First-principles data

compound, symmetry, case, functional, remark, result
wolframite-type MgMoO4, -, "oxygen-site germanium (next to 1 Mg and 2 Mo), 1 in every 16 substituted", r²SCAN, doubtful: two programs disagree under PBEsol, substitution energy 6.07 eV
(1 0 1) V5WRu4 surface, P4/mmm, d_slab = 11.7 Å, r²SCAN, -, work function 4.05 eV
(11-20) TaNb2C2 surface, R-3m, d_slab = 9.4 Å, rev-vdW-DF2, -, calculated band gap 0.00 eV
Zr2PdPtIn4, P4/mmm, -, GGA-PBEsol, -, calculated band gap 0.00 eV
Ge5Si3, P-4m2, -, HSE, -, calculated widest gap near the Fermi level 0.990 eV; calculated gap between filled and empty levels 0.990 eV
IrCuZn6, Pmm2, "neutral zinc vacancy (site 2 of 4), 32-atom simulation cell, with respect to the elemental phases", r²SCAN, -, formation energy 0.76 eV
In2GeSTe2, I4mm, -, GGA-PBEsol, -, density of states within about 0.2 eV of the Fermi level 0.473 states/eV per atom
FeBiO4, Cmmm, "neutral interstitial hydrogen, 24-atom simulation cell, with respect to the elemental phases", r²SCAN, -, formation energy -1.19 eV
Zn5S2Te3, I-4m2, "(100) surface, 6.2 Å film", r²SCAN, "doubtful: the cells may differ in a second way, such as a distortion that only some of them made, so their differences needn't come from the stated change", surface energy 0.39 J/m2
Li8Rh4AlGa3, P-43m, "gallium-site cadmium, 1 in every 6 substituted", optB88-vdW, doubtful: it includes the strain energy of another functional's geometry, substitution energy 1.00 eV
MgBi4O8, P-1, -, DSH, -, calculated widest gap near the Fermi level 2.200 eV; calculated gap between filled and empty levels 2.200 eV
(1 0 0) ZrTiAs surface, I4/mmm, d_slab = 5.6 Å, HSE, -, work function 3.69 eV
(1 1 0) YScPt2 surface, Fm-3m, d_slab = 4.8 Å, r2SCAN+SOC, -, surface energy 1.05 J/m2
MgAu4CuAl2, R-3m, -, EAM (force field), -, lowest optical phonon at the zone centre (negative if imaginary) 40.33 cm⁻¹
(1 1 0) NaCl-type PuSb surface, -, d_slab = 10.9 Å, GGA-PBEsol, -, net magnetic moment 2.55 μB/atom
KLaZr2O6, C2/m, -, GGA-PBEsol, -, formation energy -3.18 eV/atom
(0 1 0) Na2CrF4 surface, P21/c, d_slab = 14.0 Å, vdW-DF-C09, -, ionization energy 2.71 eV
CaLa4Zn5, P4/mmm, "(110) surface, 10.4 Å film", r2SCAN+rVV10, -, calculated band gap 0.00 eV
TiNbWAl5, P4/mmm, "aluminum-site germanium (next to 6 Al, 2 Nb, 2 Ti and 2 W), 1 in every 20 substituted", r2SCAN-L, doubtful: it includes the strain energy of another functional's geometry, substitution energy 0.79 eV
FeNi4, -, "(100)-oriented film, ~7 Å thick ({211} of the parent cubic lattice)", GGA-PBEsol, -, lattice constant a 2.453 Å; lattice constant b 6.035 Å; mean distance to the nearest neighbour 2.398 Å; height between the outermost atoms 6.165 Å
(1 0 0) α-Mg2C3 surface, -, d_slab = 10.5 Å, HSE, -, calculated band gap 2.04 eV
SrBi2O4, C2/m, "oxygen-site phosphorus (site 2 of 4), 1 in every 16 substituted", DFT-LDA, -, net spin moment of the cell 1 μB; largest spin moment on one atom 0.320 μB
CuAlSnSe4, Imma, "neutral native copper interstitial, 28-atom supercell", r2SCAN+rVV10, -, calculated gap between filled and empty levels 0.000 eV
MgCd3Cu6Si2, P3m1, -, MACE-MPA-0 (machine-learned potential), -, shear modulus (Hill average) 44.93 GPa; Young's modulus (Hill average) 117.0 GPa; highest zone-centre vibration of the computed cell 347.0 cm⁻¹; energy of mixing from Mg2Cu3Si and Cd2Cu3Si in the P63/mmc structure -8.488 meV/atom; Poisson's ratio (Hill average) 0.302; longitudinal speed of sound in a polycrystal 4.612 km/s